First-principles data

compound; space group; case; theory; remark; total (electronic + ionic) dielectric constant
CsRbCa2Sb2; P4mm; -; BLYP; -; 13.4
chalcopyrite MgGeP2; -; uniaxially strained by +2.4% along [001]; r²SCAN+D3(BJ); -; 10.6
NaLi3Sr2S4; Cm, No. 8; using the NaLi3Sr2Se4 cell parameters; r²SCAN; -; 13.3
SrSb2SnO6; R3, No. 146; uniaxially strained by +1.5% along [0001]; r²SCAN; doubtful; 7.0
Rb2TeCl4I2; I4/m, No. 87; -; PBEsol; -; 8.0
OsSi4P4; P1, No. 1; uniaxially strained by -1.5% along [010]; PBEsol; -; 18.7
MgCd2WN4; I-42m, No. 121; -; PBEsol; -; 12.2
K2NiF4-type Ba2ZrO4; -; (001) plane strained biaxially by -3%; r²SCAN; -; 27.4
Li2NbAsO6; R-3, No. 148; -; PBEsol; -; 51.8
Cs4TlBr5; I4, No. 79; -; r²SCAN; -; 7.6
Cu2ZnI4; I-42m, No. 121; -; r²SCAN+D3(BJ); -; 6.6
SrAl2Te4; I422, No. 97; (001) plane strained biaxially by -2.25%; r²SCAN; -; 10.8
CsH2N; Cm, No. 8; -; PBEsol; -; 24.7
Ba2In2O5; Ima2; +1% biaxial strain in the (001) plane; PBEsol; doubtful; 16.1
Cs4Pt2S2TeSe; Cm; at 8 GPa; r²SCAN; -; 8.4
HfSi2GeO8; Cmm2, No. 35; -; PBEsol; -; 33.8
BeCdSe2; Cm, No. 8; -2.25% (010) biaxial strain, out-of-plane dimension fixed; PBEsol; -; 9.7
Ba3CaTe4; Cmmm, No. 65; -; PBEsol; -; 13.8
CdMg3Se4; Pmm2, No. 25; -; SG4; -; 8.0
baddeleyite-type NbNO; -; -; PBEsol; -; 31.0
RbGaH4; F-43m; -0.5% biaxial strain in the (111) plane; r²SCAN; -; 5.4
CdZn3Te2Se2; Amm2; -; PBEsol; doubtful; 11.7
Ca2MgSe3; Cc, No. 9; -; r²SCAN; -; 6.4
Bi5SbWO12; P1, No. 1; +4.5% (010) biaxial strain, out-of-plane dimension fixed; PBEsol; -; 44.1
Li2AgAsS4; I-42m, No. 121; (100) plane strained biaxially by +1.5%; r²SCAN; -; 7.7
CsLi2Sb; Pmmn, No. 59; -; PBEsol; doubtful; 11.7
LaYMo2N6; Amm2; -1.5% biaxial strain in the (010) plane; r²SCAN; doubtful; 25.9
Al4GaN5; Immm, No. 71; -; PBEsol; -; 22.4
GaAl4Sb5; Cm, No. 8; -; PBEsol; doubtful; 14.2
CaGeSe2; Pm, No. 6; -; PBEsol; doubtful; 46.4
MgSc2Se2Te2; P1, No. 1; using the MgGa2Se2Te2 cell parameters; r²SCAN; -; 8.9
NaPtPO4; I4/mcm, No. 140; -; PBEsol; -; 7.8